{"formula": "Ru", "sg": "No. 194", "case": "complex of an interstitial N atom and a substitutional S_Ru defect, 96-site supercell, pair distance 3.66 Å, no shared host neighbors, N coordinated to 6 Ru", "xc": "RPBE on rescaled r2SCAN geometries", "remark": "not checked against measurements; the interaction reaches far, so further shells and periodic images may matter", "binding energy E_b (positive values indicate an attractive interaction) [eV]": 0.265}
{"formula": "single Cd atom on freestanding monolayer 1H-WSe2 with one W and three adjacent Se atoms removed from the upper face", "xc": "RPBE on r2SCAN+rVV10 geometries", "remark": "the same calculation in r2SCAN+rVV10 missed its lab check", "adsorption energy at the most stable site, relative to the isolated atom (positive = bound) [eV]": 0.20, "energy at the top of the pass-through barrier, relative to the atom far from the sheet [eV]": 0.25, "most favourable site energy, adatom on the perfect sheet taken as zero [eV]": -0.35, "saddle-point energy for permeation through the sheet, relative to an adatom on the pristine sheet [eV]": 0.11}
{"formula": "Rh", "sg": "Fm-3m", "case": "Ti-H pair (Ti on Rh's site and interstitial H), 108-site supercell, 3.31 Å apart, sharing 3 host neighbours, H beside 6 Rh", "xc": "RPBE on rescaled r2SCAN geometries", "remark": "not checked against measurements", "binding energy E_b (positive values indicate an attractive interaction) [eV]": 0.042}
{"formula": "RuAl", "sg": "Pm-3m", "case": "Cu-C pair (Cu on Ru's site and interstitial C), CsCl type structure, 108-site supercell, 2.25 Å apart, sharing 4 host neighbours, C beside 2 Al and 3 Ru", "xc": "PBEsol on rescaled r2SCAN geometries", "remark": "not checked against measurements", "binding energy E_b (positive values indicate an attractive interaction) [eV]": -0.396}
{"formula": "Al", "sg": "Fm-3m", "case": "Ti-N pair (Ti on Al's site and interstitial N), 108-site supercell", "xc": "RPBE on rescaled r2SCAN geometries", "remark": "not checked against measurements; the interaction reaches far, so further shells and periodic images may matter", "binding energy E_b in the most energetically favorable arrangement identified (positive values indicate attraction) [eV]": 0.120}
{"formula": "Mo", "sg": "No. 229", "case": "substitutional Ru-Cl pair (both on Mo sites), 108 atoms in the defect-free supercell", "xc": "RPBE on rescaled r2SCAN geometries", "remark": "the same calculation in r2SCAN missed its lab check on indium's pairs in Cu and Ag", "binding energy E_b in the most energetically favorable arrangement identified (positive values indicate attraction) [eV]": 0.320}